Calculated properties

crystal  symmetry  system  theory  remark  result
Zr5Ru  P4/mmm  -  r²SCAN  -  average DOS within approximately ±0.2 eV of the Fermi level 0.975 states/eV per atom
TaRh3  -  (0001) slab, about 11 Å thick, with cobalt in place of the outermost rhodium  HSE12s  -  average DOS within approximately ±0.2 eV of the Fermi level 0.211 states/eV per atom; spin polarisation in the vicinity of the Fermi level -44.29 %; largest single-site spin moment (m_max) 2.352 μB
LuAg4(1 0 0) surface  I4/m  d_slab = 9.9 Å  r²SCAN+SOC  -  average DOS within approximately ±0.2 eV of the Fermi level 0.443 states/eV per atom
NbNi2  -  (001) slab, slab thickness of about 11 Å, indexed in the ordered cell, Nb atoms nearest the surface replaced with W  PBEsol  -  average DOS within approximately ±0.2 eV of the Fermi level 0.826 states/eV per atom
LaRhGe  C2/m  (001) surface, 10.4 Å film  r²SCAN  -  average DOS within approximately ±0.2 eV of the Fermi level 0.524 states/eV per atom
Sc2NO(0 0 1) surface  C2/c  d_slab = 11.1 Å  WC  -  average DOS within approximately ±0.2 eV of the Fermi level 0.281 states/eV per atom
PtNi3Si4(0 1 0) surface  P21/m  d_slab = 5.1 Å  r²SCAN+rVV10  -  average DOS within approximately ±0.2 eV of the Fermi level 0.425 states/eV per atom
Ti3MoIr2(1 0 0) surface  Cmmm  d_slab = 6.5 Å  r²SCAN  -  average DOS within approximately ±0.2 eV of the Fermi level 0.822 states/eV per atom
Ni2Sn3  -  (0001) slab, about 12 Å thick, with aluminum in place of the outermost tin  HSE12s  doubtful  average DOS within approximately ±0.2 eV of the Fermi level 0.363 states/eV per atom
BaLa2Pt  R-3m  -  optB88-vdW  -  average DOS within approximately ±0.2 eV of the Fermi level 1.419 states/eV per atom; average electron speed at the Fermi level 1.873 10⁵ m/s
Ti4Ir2Co  R-3m  (0001) surface, 13.8 Å film  HISS  -  average DOS within approximately ±0.2 eV of the Fermi level 0.354 states/eV per atom; spin polarisation in the vicinity of the Fermi level 52.96 %; largest single-site spin moment (m_max) 1.858 μB
SrMg2Rh2  P4/mbm  (100) surface, 3.9 Å film  HISS  -  average DOS within approximately ±0.2 eV of the Fermi level 0.268 states/eV per atom
LaRuIn4  -  (001) slab, slab thickness of about 15 Å, indexed in the ordered cell, In atoms nearest the surface replaced with Sn  optB88-vdW  -  average DOS within approximately ±0.2 eV of the Fermi level 0.462 states/eV per atom
VCoNi2Si5(1 0 0) surface  Imm2  d_slab = 3.8 Å  PBEsol  -  average DOS within approximately ±0.2 eV of the Fermi level 0.643 states/eV per atom
NpSi  Cmcm  -  r²SCAN  -  average DOS within approximately ±0.2 eV of the Fermi level 1.839 states/eV per atom
YZr2N3(10-10) surface  P-3m1  d_slab = 14.2 Å  BEEF-vdW  -  average DOS within approximately ±0.2 eV of the Fermi level 0.362 states/eV per atom
HfTi2Sb(0 0 1) surface  Cmcm  d_slab = 7.8 Å  r²SCAN  -  average DOS within approximately ±0.2 eV of the Fermi level 1.223 states/eV per atom
HfIrSn(1 1 0) surface  F-43m  d_slab = 6.7 Å  optB88-vdW  -  average DOS within approximately ±0.2 eV of the Fermi level 1.069 states/eV per atom
tungsten semicarbide (W2C)  P-31m  (11-20) surface, d_slab = 7.8 Å  r²SCAN  -  average DOS within approximately ±0.2 eV of the Fermi level 0.629 states/eV per atom
PtNiAl2(1 1 0) surface  Fm-3m  d_slab = 4.2 Å  HSE06  -  average DOS within approximately ±0.2 eV of the Fermi level 0.530 states/eV per atom
Ca3Cu4Si2  C2/m  (010) surface, 4.0 Å film  PBEsol  -  average DOS within approximately ±0.2 eV of the Fermi level 0.591 states/eV per atom
Ca3MgAg2  P4/mmm  -  HSE06  -  average DOS within approximately ±0.2 eV of the Fermi level 0.686 states/eV per atom
Co3Pt4Cu(1 1 0) surface  P4/mmm  d_slab = 7.6 Å  optB88-vdW  -  average DOS within approximately ±0.2 eV of the Fermi level 1.307 states/eV per atom; spin polarisation in the vicinity of the Fermi level -61.29 %; largest single-site spin moment (m_max) 2.040 μB
YScAgCu(1 1 0) surface  P4mm  d_slab = 7.2 Å  PBEsol  -  average DOS within approximately ±0.2 eV of the Fermi level 0.899 states/eV per atom